First-principles data

Calculations on cubic YSn3 with PBEsol+U yield a volume per atom of 25 Å³ per atom.